First-principles data

* corundum-type indium sesquioxide [R-3c], (0001) surface plane, 7.3 Å thin film: r²SCAN mean distance to the nearest neighbour 2.063 Å, distance between the film's outermost nuclei 4.927 Å, shortest distance between two atoms 1.986 Å
* akimotoite (magnesium metasilicate), (10-11) surface plane, 7.9 Å thin film: PBE mean distance to the nearest neighbour 1.788 Å, distance between the film's outermost nuclei 7.509 Å, shortest distance between two atoms 1.642 Å